β-Si3N4(0001) with 6.0 F and 6.0 NH per nm², recoil ejection of SiF from the surface, kick 25° from the outward normal at a random open azimuth to the group SiF as a whole, which has 3 Si-N bonds to the surface and whose Si lies 1.28 Å below the highest atom, 1.50 nm² cell at 0 K, one trajectory after a recoil of 21.89 eV by r²SCAN molecular dynamics → greatest force pulling the SiF back 8.12 eV/Å, rise of the SiF at the greatest force 1.07 Å, angle of its flight from the normal (as the SiF comes clear) 68 degrees, kinetic energy of its lateral motion (as the SiF comes clear) 2.60 eV, kinetic energy of its rotation and vibration (as the SiF comes clear) 0.38 eV, kinetic energy of the slab (as the SiF comes clear) 3.24 eV
HF-modified Si(100) (3.4 HF nm⁻² added to the bare p(2×2) buckled-dimer surface), recoil ejection of SiF from the surface, 1.18 nm² cell, 0 K, one simulation of a 8.667 eV kick along the outward normal to the whole SiF unit, which is anchored by 3 Si-Si bonds and whose Si sits 1.51 Å below the top atom by r²SCAN molecular dynamics → greatest force pulling the SiF back 4.67 eV/Å, rise of the SiF at the greatest force 0.990 Å, angle of its flight from the normal (as the SiF comes clear) 46 degrees, kinetic energy of its lateral motion (as the SiF comes clear) 0.57 eV, kinetic energy of its rotation and vibration (as the SiF comes clear) 0.07 eV, kinetic energy of the slab (as the SiF comes clear) 0.75 eV